* BaSn2P2 [R-3m]: r2SCAN+rVV10 magnetization M 0.00 μB per atom